Computed values

formula  symmetry  case  functional  remark  ionization potential [eV]
(010)-oriented ordered Ge<sub>0.25</sub>Si<sub>0.75</sub>O<sub>2</sub> surface  Immm  9.0 Å film  PBE+D3(BJ)  -  7.71
(010)-oriented ordered Hf<sub>0.25</sub>Zr<sub>0.75</sub>O<sub>2</sub> surface  Immm  6.9 Å film  r²SCAN  -  7.66
PbF4  I4/mmm  sheet, 2 layers  PBE+D3(BJ)  -  10.58
(11-20)-oriented BiNaS<sub>2</sub> surface  R-3m  8.0 Å film  HSE06@PBE  -  5.21
(11-20)-oriented MgCd<sub>2</sub>S<sub>3</sub> surface  P3m1  6.1 Å film  optB86b-vdW  -  6.11
(0001)-oriented ilmenite-type NiMnO<sub>3</sub> surface  -  9.1 Å film  GGA-PBE  not the ground state; doubtful  5.06
(010)-oriented TaLuO<sub>4</sub> surface  Pc  15.1 Å film  PBE+rVV10L  -  7.37
(11-20)-oriented BiAgAsI surface  R3m  8.3 Å film  HSE06+D3(BJ)  doubtful: the cells may differ in a second way, such as a distortion that only some of them made, so their differences needn't come from the stated change  5.44
(010)-oriented ordered Hf<sub>0.75</sub>Ti<sub>0.25</sub>O<sub>2</sub> surface  Immm  10.1 Å film  optB88-vdW  -  7.31
(010)-oriented ordered Na<sub>0.5</sub>Li<sub>0.5</sub>AlO<sub>2</sub> surface  C2/m  7.1 Å film  WC  -  5.29
(010)-oriented Be<sub>3</sub>MgO<sub>4</sub> surface  Cm  5.7 Å film  GGA-PBE  -  6.01
Cd3Hg2SeTe4  I-4m2  (100) surface, 9.3 Å film  GGA-PBE  -  5.16
(11-20)-oriented ordered Mg<sub>0.5</sub>Cd<sub>0.5</sub>S<sub>0.5</sub>Te<sub>0.5</sub> surface  R3m  8.6 Å film  RPBE+D3  -  5.71
zinc-blende AlP  F-43m  (110) surface, 17.4 Å film  HSE03  -  6.06
In3As2Sb  P3m1  (11-20) surface, 6.6 Å film  GGA-PBEsol  -  4.82
(0001)-oriented ilmenite-type NbLiO<sub>3</sub> surface  R-3  4.6 Å film  vdW-DF  -  6.67
(010)-oriented ordered ScTa<sub>0.5</sub>Nb<sub>0.5</sub>O<sub>4</sub> surface  Cmmm  10.4 Å film  HSE  -  8.11
(001)-oriented wolframite WNiO<sub>4</sub> surface  -  9.9 Å film  GGA-PBE  -  6.61
(11-20)-oriented ordered Sn<sub>0.25</sub>Si<sub>0.25</sub>Ge<sub>0.5</sub> surface  R3m  8.3 Å film, hydrogen-capped  rev-vdW-DF2  -  4.73
(11-20)-oriented AlInZnO<sub>4</sub> surface  R3m  4.9 Å film  GGA-PBEsol  -  5.66
(111)-oriented c-Si surface  -  15.7 Å film, hydrogen-capped  HSE  -  5.13
WSeS  P-3m1  isolated sheet, 2 layers  PBE+D3(BJ)  -  5.61
(010)-oriented Cd<sub>4</sub>BeSe<sub>2</sub>Te<sub>3</sub> surface  Cm  6.5 Å film  r²SCAN  -  5.74
InSbTe<sub>3</sub>  -  isolated sheet  GGA-PBEsol  doubtful  5.20
K2PtH4  I4/mmm  (100) surface, 14.2 Å film  GGA-PBEsol  -  4.97
(110)-oriented rock-salt ScN surface  Fm-3m  9.5 Å film  RPBE  -  2.79
In<sub>2</sub>Sb<sub>4</sub>Se<sub>6</sub>Te<sub>3</sub>  -  isolated sheet  HSE06@PBE  -  5.63
SbBr<sub>3</sub>  C2/m  isolated sheet, 4 layers  PBE+D3(BJ)  -  6.51
(110)-oriented thortveitite-type Y<sub>2</sub>Si<sub>2</sub>O<sub>7</sub> surface  -  10.8 Å film  HSE06@PBE  -  7.64
(100)-oriented TiLaKO<sub>4</sub> surface  P4/nmm  3.8 Å film  r²SCAN  -  5.52
(11-20)-oriented ordered Mg<sub>0.75</sub>Zn<sub>0.25</sub>O surface  R-3m  7.6 Å film  GGA-PBE  -  4.67
Sc3AlN4  I4/mmm  (100) surface, 8.8 Å film  GGA-PBEsol  -  3.64